Simulation summary

Al₃Ni₄Si (R3, rhombohedral) was studied in DFT-r2SCAN, where its N_3d(E_F) of Ni in states/(eV·Ni atom) equals 0.26, its N_3p(E_F) of Al in states/(eV·Al atom) equals 0.16 and its N_3p(E_F) of Si in states/(eV·Si atom) equals 0.16.
Within r2SCAN+rVV10, K2HfSnTe4 (P2/m) is found to have a number of electrons in occupied 3p states per K atom of 6.0, a barycentre of the filled part of the K 3p band referenced to the valence band edge E_v of -14.97 eV, a number of electrons in occupied 5d states per Hf atom of 2.7, a number of electrons in occupied 5s states per Sn atom of 1.9, a barycentre of the filled part of the Sn 5s band referenced to the valence band edge E_v of -6.05 eV and a number of electrons in occupied 5p states per Sn atom of 1.9.
SnMn₃Cl₈ (R3̄m, rhombohedral) was studied in r2SCAN+U+rVV10, where its magnetic moment per atom equals 0.00 μB/atom.
PdCu₃Cl₈ (C2/m, monoclinic) was studied in r2SCAN+rVV10, where its energy separation to the next valence band of the same spin equals 0.03 eV.
Au₆La₂Ge₃ (P6̄2m, hexagonal) was studied in DFT-r2SCAN, where its number of electrons in occupied 5d states per La atom equals 2.1, its occupied La 5d band centre relative to E_F equals -3.01 eV, its number of electrons in occupied 4f states per La atom equals 0.2, its occupied La 4f band centre relative to E_F equals -2.22 eV, its number of electrons in occupied 5d states per Au atom equals 9.6 and its occupied Au 5d band centre relative to E_F equals -4.99 eV.
InKSiS₄ (Cmcm, orthorhombic) was studied in r2SCAN+rVV10, where its NN Si–S separation equals 2.13 Å, its NN In–S separation equals 2.47 Å and its NN K–S separation equals 3.12 Å.
Within DFT-r2SCAN, CaSc5Au6 (Immm) is found to have an interband part of Im ε(ω) at a photon energy of 0.5 eV of 88, an interband part of Im ε(ω) at a photon energy of 0.75 eV of 26, an interband part of Im ε(ω) at a photon energy of 1 eV of 14, an interband part of Im ε(ω) at a photon energy of 1.25 eV of 9.2, an interband part of Im ε(ω) at a photon energy of 1.5 eV of 7.0 and an interband part of Im ε(ω) at a photon energy of 2 eV of 6.0.
Within r2SCAN+U, Cu₃TeO₃Cl₃ (P1̄, triclinic) is found to have an avg. Bader charge (Cu) of 1.01 e, an avg. Bader charge (O) of -1.18 e, an avg. Bader charge (Te) of 2.37 e and an avg. Bader charge (Cl) of -0.62 e.